DFT results

According to r2SCAN+rVV10, a stack of two GeP monolayers has a reversible work of separation per unit interface area of 0.284 J m⁻², an interfacial shear stiffness of 32.5 GPa/nm and an interlayer gap measured between outermost atom centers of 1.83 angstrom.
According to r2SCAN+rVV10 with HSE06 band edges, P21/m V2O5(001) on Fd-3m Ge(111) has a VBM of V₂O₅ relative to Ge of -2.73 eV and a CBM of V₂O₅ relative to Ge of -0.569 eV.
According to r2SCAN+rVV10, Pt(100) grown on BiOI(001) has a shortest nearest-neighbor distance across the interface of 2.74 angstrom and an interface dipole potential step ΔV of 1.19 eV.
According to r2SCAN+rVV10, Fe₂O₃(101̄1) grown on ferroelectric orthorhombic HfO₂(100) has a work of separation (WoS) of 1.98 J m⁻², a shortest nearest-neighbor distance across the interface of 1.92 angstrom and an interface dipole potential step ΔV of -0.427 eV.
According to r2SCAN+rVV10, CaS(100) grown on Ca₃WO₆(001) has a work of separation (WoS) of 1.56 J m⁻², a shortest nearest-neighbor distance across the interface of 2.24 angstrom and an interface dipole potential step ΔV of 1.34 eV.
At the r2SCAN+rVV10 level, Pnma Ru2Si(001) on Cc Cu2SiSe3(010) shows a shortest nearest-neighbor distance across the interface of 2.33 angstrom and an interface dipole potential step ΔV of -0.132 eV.
At the r2SCAN+rVV10 level, P63mc InN(0001)A on P-3m1 Li2CeN2(0001) shows a work of separation (WoS) of 2.60 J m⁻² and a shortest nearest-neighbor distance across the interface of 1.95 angstrom.
According to r2SCAN+rVV10, Pnma Ni3B(010) on P63mc BeO(10-10) has a shortest nearest-neighbor distance across the interface of 1.93 angstrom and an interface dipole potential step ΔV of 0.600 eV.
According to r2SCAN+rVV10, Ni(001) on LaAlO3(11−20) (rhombohedral perovskite structure) has an interface spacing of 1.61 angstrom.
At the r2SCAN+rVV10 level, ZnSiAs₂(100) grown on CaCN₂(011̄2) shows a work of separation (WoS) of 0.351 J m⁻², a shortest nearest-neighbor distance across the interface of 2.06 angstrom and an interface dipole potential step ΔV of 1.46 eV.
At the r2SCAN level, Al₂O₃ with a Mo₃Pt metal gate (remark: a learned potential made the glass) shows a work function of the separated electrode of 4.19 eV and an unrelaxed W_sep of 2.20 J m⁻².
At the r2SCAN+rVV10 level, Cu(001) on a LiYF₄(112) substrate shows an interface spacing of 2.05 angstrom.
At the r2SCAN+rVV10 with HSE06 band edges level, a film of V₃B₂(100) on AlGa₃N₄(010) [wurtzite (11-20)] (remark: this method failed a lab check: a barrier's change between two metals on one substrate) shows a Schottky barrier to the conduction band of 1.01 eV and a Schottky barrier to the valence band of 2.72 eV.
According to r2SCAN+rVV10, Cr(110) on a LaScO₃(001) substrate has an interface spacing of 1.47 angstrom.
At the r2SCAN+rVV10 with HSE06 band edges level, P4/nmm HfSiS(001) on P21/c LaVO4(001) (remark: this method failed a lab check: a barrier's change between two metals on one substrate) shows a Schottky barrier to the conduction band of 0.764 eV and a Schottky barrier to the valence band of 4.35 eV.
At the r2SCAN+rVV10 with HSE06 band edges level, a film of NbRu(101) on HfSiO₄(100), lattice match 4 (remark: this method failed a lab check: a barrier's change between two metals on one substrate) shows a Schottky barrier to the conduction band of 2.36 eV and a Schottky barrier to the valence band of 4.93 eV.
At the r2SCAN+rVV10 level, Ag₂SO₄(011) grown on Ge₃N₄(101̄0) shows a work of separation (WoS) of 1.70 J m⁻², a shortest nearest-neighbor distance across the interface of 1.84 angstrom and an interface dipole potential step ΔV of -0.0782 eV.
At the r2SCAN+rVV10 level, Y₃TaO₇(100) grown on PbSe(110) shows a work of separation (WoS) of 0.793 J m⁻², a shortest nearest-neighbor distance across the interface of 2.17 angstrom and an interface dipole potential step ΔV of -1.79 eV.
According to r2SCAN+rVV10, a PbBi₂Te₄/PtO₂ heterobilayer has an E_bind of 15.0 meV/Å^2, an interlayer separation of 3.09 angstrom and a potential step due to the interface dipole of -0.332 eV.
According to r2SCAN+rVV10, MgSe(100) grown on YScO₃(001) has a work of separation (WoS) of 1.12 J m⁻², a shortest nearest-neighbor distance across the interface of 2.00 angstrom and an interface dipole potential step ΔV of 0.159 eV.
At the r2SCAN+rVV10 level, MnPd(110) grown on Ru(0001) shows a work of separation (WoS) of 3.87 J m⁻², a shortest nearest-neighbor distance across the interface of 2.45 angstrom and a Φ(MnPd) − Φ(Ru) of -0.857 eV.
At the r2SCAN+rVV10 level, R-3m NaInS2(10-14) on Pnma MoO3(100) shows a work of separation (WoS) of 0.432 J m⁻², a shortest nearest-neighbor distance across the interface of 2.35 angstrom and an interface dipole potential step ΔV of -0.780 eV.
At the r2SCAN+rVV10 level, a Bi₂Te₂S/SiH heterobilayer shows an E_bind of 8.49 meV/Å^2, an interlayer separation of 2.90 angstrom and a potential step due to the interface dipole of 0.0209 eV.
At the r2SCAN+rVV10 level, W(110) on a PbWO₄(101) substrate (remark: this method failed a lab check: a work of adhesion's change between two substrates) shows an interfacial cleavage energy of 0.950 J m⁻², a min(W_sep, 2γ_metal) of 0.952 J m⁻² and a wetting angle θ of 139 deg.
According to r2SCAN+rVV10, P63/mmc WS2(0001) on P63mc CdSe(10-10) has a work of separation (WoS) of 0.255 J m⁻², a shortest nearest-neighbor distance across the interface of 3.28 angstrom and an interface dipole potential step ΔV of -0.252 eV.
According to r2SCAN+rVV10, YPO₄(100) grown on La₂O₂Se(0001) has a work of separation (WoS) of 1.37 J m⁻², a shortest nearest-neighbor distance across the interface of 2.15 angstrom and an interface dipole potential step ΔV of 1.01 eV.
According to r2SCAN, Ti₃Si [Pm3̄m] has a density of 4.59 g/cm³, an energy relative to the most stable decomposition products of 97 meV/atom, a crystal binding energy relative to isolated atoms of 5.12 eV/atom and a DOS at EF of 0.84 per eV per atom.
According to r2SCAN, Y₃ScO [Pm3̄m] has a largest site-resolved magnetic moment of 0.84 μ_B, a μ_0M_s of 0.00 T, a magnitude of the spin polarization at the Fermi level of 0.00 % and a min(E_non-FM) − EFM of -62 meV per magnetic atom.
According to r2SCAN+rVV10, Pm-3m HfRu(111) on P63/mmc BaAgP(0001) has a shortest nearest-neighbor distance across the interface of 2.44 angstrom and an interface dipole potential step ΔV of 2.79 eV.
According to r2SCAN+rVV10, Ag(111) on a PbWO₄(001) substrate (remark: this method failed a lab check: a work of adhesion's change between two substrates) has an interfacial cleavage energy of 0.530 J m⁻², a min(W_sep, 2γ_metal) of 0.525 J m⁻² and a wetting angle θ of 125 deg.
At the r2SCAN+rVV10 with HSE06 band edges level, triclinic HfZrO₄(101) [baddeleyite (-101)] on BaO₂H₂(001) shows a VBM of HfZrO₄ relative to BaO₂H₂ of 0.224 eV and a CBM of HfZrO₄ relative to BaO₂H₂ of -0.887 eV.
According to r2SCAN, Ti₂NbO₆ [P4₂/mnm] has a largest site-resolved magnetic moment of 0.27 μ_B, a μ_0M_s of 0.12 T, a magnitude of the spin polarization at the Fermi level of 90 % and a min(E_non-FM) − EFM of 12 meV per magnetic atom.